First-principles data

| Crystal | Case | Theory | Remark | Result |
|---|---|---|---|---|
| polar orthorhombic ZrO₂ (space group 29) with cation-site Al at 6.25% and compensating O vacancies on 1.56% of the O sublattice | unstressed, one Zr₃₀Al₂O₆₃ SQS, +P to −P along the lowest unconstrained path located, 32 f.u. switched | r2SCAN+rVV10 | not checked against measurements | barrier height for polarization switching 23.9 meV per formula unit |
| polar orthorhombic (Pca21) HfO2 with Ce on 12.5% of the cation sites, with the dopants filling adjacent cation planes in turn, normal to the polar phase's a axis | stress-free, Hf28Ce4O64 cell, uniform polarization reversal through the tetragonal structure | r2SCAN+rVV10 | not checked against measurements; the tetragonal structure is no minimum here, so the path may pass by others | barrier height for polarization switching 62.5 meV per formula unit; energy of the switched state relative to the initial state, with the dopant sites unchanged -0.1 meV per formula unit; Ps = ΔP/2 along the c axis 51.0 μC/cm² |
| vacancy-compensated, anion-doped Pca2₁ Hf₀.₅Zr₀.₅O₂ with N on 6.25% of anion sites and 3.12% of O sites empty | unstressed, one Hf₁₆Zr₁₆O₅₈N₄ SQS, +P to −P along the lowest unconstrained path located, 32 f.u. switched | r2SCAN+rVV10 | not checked against measurements | barrier height for polarization switching 42.2 meV per formula unit |
| wurtzite Al₀.₈₃Sc₀.₁₇N doped with 12.5% La on the cation sites | unstressed, one Al₃₄Sc₈La₆N₄₈ SQS, +P to −P along the lowest unconstrained path located, 48 f.u. switched | DFT-PBEsol | not checked against measurements | barrier height for polarization switching 24.7 meV per formula unit |
| charge-compensated La/Si co-doped polar orthorhombic Hf₀.₅Zr₀.₅O₂ (Pca2_1) with La on 6.25% and Si on 3.12% of cation sites and vacancies on 1.56% of O sites | no applied stress, one quasirandom Zr₁₅Hf₁₄La₂SiO₆₃ supercell, single-domain homogeneous reversal by way of the T phase (P4_2/nmc) | DFT (LDA) | not checked against measurements; includes an atom's hop to another site | barrier height for polarization switching 27.6 meV per formula unit; energy of the switched state relative to the initial state, with the dopant sites unchanged -11.9 meV per formula unit; Ps = ΔP/2 along the c axis 48.0 μC/cm² |
| polar orthorhombic Hf₀.₅Zr₀.₅O₂ (space group 29) with cation-site La at 6.25% and compensating O vacancies on 1.56% of the O sublattice | biaxially strained (0%) (001) film, single Hf₁₅Zr₁₅La₂O₆₃ SQS, coherent polarization reversal, O-crossing path through Pbcm (cation planes traversed) | HSE06 on r2SCAN+rVV10 geometries | not checked against measurements | barrier height for polarization switching 167.2 meV per formula unit |
| wurtzite AlN doped with 33.3% Gd on the cation sites | (0001) film, -1% biaxial strain, one Al₃₂Gd₁₆N₄₈ SQS, lowest-barrier unconstrained switching path found, 48 f.u. | DFT (LDA) | not checked against measurements | barrier height for polarization switching 25.5 meV per formula unit |
| (Zn, Hf)-codoped w-GaN with Zn on 12.5% and Hf on 12.5% of cation sites | unstressed, one Ga₃₆Zn₆Hf₆N₄₈ SQS, +P to −P along the lowest unconstrained path located, 48 f.u. switched | HSE06 on r2SCAN+rVV10 geometries | not checked against measurements | barrier height for polarization switching 83.6 meV per formula unit |
| Mo-substituted orthorhombic Pca2_1 ZrO₂ (Mo on 12.5% of cation sites) compensated by vacancies on 6.25% of cation sites | zero external stress, one special quasi-random Zr₂₆Mo₄O₆₄ cell, domain-wall-free switching with interchange of the spacer and polar layers | HSE06 on r2SCAN+rVV10 geometries | not checked against measurements; the band's highest image may be no saddle; may be too low, as this method's own top may lie elsewhere | barrier height for polarization switching 13.3 meV per formula unit |
| polar orthorhombic (Pca21) HfO₂ with Ti on 12.5% of the cation sites | unstressed, one Hf₂₈Ti₄O₆₄ SQS, +P to −P along the lowest unconstrained path located, 32 f.u. switched | DFT-r2SCAN | not checked against measurements; the saddle is unconfirmed | barrier height for polarization switching 19.0 meV per formula unit |
| polar orthorhombic (Pca21) ZrO₂ with Y on 3.12% of the cation sites and Ta on 3.12% of the cation sites | unstressed, one Zr₃₀YTaO₆₄ SQS, +P to −P along the lowest unconstrained path located, 32 f.u. switched | r2SCAN+rVV10 | not checked against measurements | barrier height for polarization switching 33.7 meV per formula unit |
| (Zn, Ta)-codoped w-AlN with Zn on 8.33% and Ta on 4.17% of cation sites | unstressed, one Al₄₂Zn₄Ta₂N₄₈ SQS, +P to −P along the lowest unconstrained path located, 48 f.u. switched | DFT-PBEsol | not checked against measurements | barrier height for polarization switching 84.5 meV per formula unit |
| polar orthorhombic (Pca21) Hf₀.₅Zr₀.₅O₂ with Al on 12.5% of the cation sites and Ta on 12.5% of the cation sites | unstressed, one Hf₁₂Zr₁₂Al₄Ta₄O₆₄ SQS, +P to −P along the lowest unconstrained path located, 32 f.u. switched | DFT-PBEsol | not checked against measurements; the saddle is unconfirmed | barrier height for polarization switching 23.4 meV per formula unit |
| polar orthorhombic (Pca21) Hf0.5Zr0.5O2 with Al on 3.12% of the cation sites, Ga on 3.12% of the cation sites and compensating vacancies on 1.56% of the O sites | stress-free, one quasi-random Hf15Zr15AlGaO63 cell, uniform polarization reversal through the tetragonal structure | HSE06 on r2SCAN+rVV10 geometries | not checked against measurements; the tetragonal structure is distorted | barrier height for polarization switching 43.3 meV per formula unit |
| polar orthorhombic (Pca21) Hf₀.₅Zr₀.₅O₂ with Ce on 6.25% of the cation sites | (001) film, -2% biaxial strain, Hf₁₅Zr₁₅Ce₂O₆₄ SQS cell, homogeneous polarization switching via the tetragonal phase | DFT (LDA) | not checked against measurements | barrier height for polarization switching 40.4 meV per formula unit; energy of the switched state relative to the initial state, with the dopant sites unchanged 2.6 meV per formula unit; Ps = ΔP/2 along the c axis 58.4 μC/cm² |
| polar orthorhombic (Pca21) HfO₂ with C on 6.25% of the cation sites | unstressed, one Hf₃₀C₂O₆₄ SQS, +P to −P along the lowest unconstrained path located, 32 f.u. switched | DFT-r2SCAN | not checked against measurements | barrier height for polarization switching 37.6 meV per formula unit |
| wurtzite AlN doped with 50% Sc on the cation sites | (0001) film, -2% biaxial strain, one Al₂₄Sc₂₄N₄₈ SQS, lowest-barrier unconstrained switching path found, 48 f.u. | DFT-r2SCAN | not checked against measurements | barrier height for polarization switching 58.6 meV per formula unit |
| polar orthorhombic (Pca21) Hf0.5Zr0.5O2 with Dy on 6.25% of the cation sites and compensating vacancies on 1.56% of the O sites | stress-free, one quasi-random Hf15Zr15Dy2O63 cell, uniform polarization reversal with oxygen crossing the cation planes, through Pbcm | DFT-r2SCAN | not checked against measurements | barrier height for polarization switching 156.5 meV per formula unit; energy of the switched state relative to the initial state, with the dopant sites unchanged 3.8 meV per formula unit; Ps = ΔP/2 along the c axis 67.5 μC/cm² |
| o-ZrO₂ (Pca2₁, polar) | (001) film, equibiaxial strain +1%, lowest known unconstrained path from this search for polarization switching in 32 f.u. | DFT-PBEsol | not checked against measurements | barrier height for polarization switching 32.8 meV per formula unit |
| wurtzite GaN with B on 8.33% of the cation sites | (0001) film at 0% biaxial strain, one quasi-random Ga44B4N48 cell, uniform polarization reversal through the layered hexagonal structure | HSE06 on r2SCAN+rVV10 geometries | not checked against measurements | barrier height for polarization switching 476.8 meV per formula unit |
| polar orthorhombic HfO₂ (space group 29) with cation-site Sr at 3.12% and compensating O vacancies on 1.56% of the O sublattice | (111) film, -2% biaxial strain, Hf₃₁SrO₆₃ SQS cell, homogeneous polarization switching with polar and spacer layers interchanged | HSE06 on r2SCAN+rVV10 geometries | not checked against measurements | barrier height for polarization switching 49.5 meV per formula unit |
| polar orthorhombic (Pca21) ZrO₂ with Si on 6.25% of the cation sites | (001) film, -2% biaxial strain, one Zr₃₀Si₂O₆₄ SQS, lowest-barrier unconstrained switching path found, 32 f.u. | HSE06 on r2SCAN+rVV10 geometries | not checked against measurements; the path passes a structure below both polar states | barrier height for polarization switching 3.0 meV per formula unit |
| polar orthorhombic (Pca21) Hf₀.₅Zr₀.₅O₂ with Si on 6.25% of the cation sites | (001) film, -3% biaxial strain, one Hf₁₅Zr₁₅Si₂O₆₄ SQS, lowest-barrier unconstrained switching path found, 32 f.u. | HSE06 on r2SCAN+rVV10 geometries | not checked against measurements | barrier height for polarization switching 18.6 meV per formula unit |
| polar orthorhombic Hf₀.₅Zr₀.₅O₂ (space group 29) with cation-site In at 12.5% and compensating O vacancies on 3.12% of the O sublattice | zero stress, single Hf₁₄Zr₁₄In₄O₆₂ SQS, homogeneous polarization switching via Pbcm, O ions crossing the cation planes | DFT-r2SCAN | not checked against measurements | barrier height for polarization switching 182.0 meV per formula unit; energy of the switched state relative to the initial state, with the dopant sites unchanged 19.5 meV per formula unit; Ps = ΔP/2 along the c axis 71.9 μC/cm² |
| wurtzite Al0.83Sc0.17N with Lu on 16.7% of the cation sites | stress-free, one quasi-random Al32Sc8Lu8N48 cell, lowest unconstrained path found for polarization reversal in 48 formula units | DFT-r2SCAN | not checked against measurements | barrier height for polarization switching 56.6 meV per formula unit |
| polar orthorhombic (Pca21) Hf0.5Zr0.5O2 with Ge on 6.25% of the cation sites | (111) film at 0% biaxial strain, one quasi-random Hf15Zr15Ge2O64 cell, lowest unconstrained path found for polarization reversal in 32 formula units | HSE06 on r2SCAN+rVV10 geometries | not checked against measurements; the saddle is unconfirmed | barrier height for polarization switching 13.2 meV per formula unit |
| polar orthorhombic (Pca21) HfO₂ with La on 6.25% of the cation sites and Mo on 3.12% of the cation sites | unstressed, one Hf₂₉La₂MoO₆₄ SQS, +P to −P along the lowest unconstrained path located, 32 f.u. switched | HSE06 on r2SCAN+rVV10 geometries | not checked against measurements | barrier height for polarization switching 25.1 meV per formula unit |
| wurtzite GaN doped with 6.25% B on the cation sites | unstressed, one Ga₄₅B₃N₄₈ SQS, +P to −P along the lowest unconstrained path located, 48 f.u. switched | r2SCAN+rVV10 | not checked against measurements | barrier height for polarization switching 119.7 meV per formula unit |
| wurtzite Ga₀.₇₅Sc₀.₂₅N doped with 12.5% Lu on the cation sites | unstressed, one Ga₃₀Sc₁₂Lu₆N₄₈ SQS, +P to −P along the lowest unconstrained path located, 48 f.u. switched | DFT-PBEsol | not checked against measurements | barrier height for polarization switching 67.8 meV per formula unit |
| wurtzite AlN doped with 12.5% Sc on the cation sites | unstressed, one Al₄₂Sc₆N₄₈ SQS, +P to −P along the lowest unconstrained path located, 48 f.u. switched | DFT-PBEsol | not checked against measurements | barrier height for polarization switching 77.8 meV per formula unit |
| wurtzite AlN doped with 8.33% B on the cation sites | (0001) film, +2% biaxial strain, one Al₄₄B₄N₄₈ SQS, lowest-barrier unconstrained switching path found, 48 f.u. | DFT (LDA) | not checked against measurements | barrier height for polarization switching 80.2 meV per formula unit |
| polar orthorhombic (Pca21) Hf₀.₅Zr₀.₅O₂ with Ca on 6.25% of the cation sites and Nb on 12.5% of the cation sites | no applied stress, one quasirandom Hf₁₃Zr₁₃Nb₄Ca₂O₆₄ supercell, single-domain homogeneous reversal by way of the T phase (P4_2/nmc) | DFT-r2SCAN | not checked against measurements; the tetragonal structure is no minimum here, so the path may pass by others | barrier height for polarization switching 43.8 meV per formula unit; energy of the switched state relative to the initial state, with the dopant sites unchanged -17.1 meV per formula unit; Ps = ΔP/2 along the c axis 50.8 μC/cm² |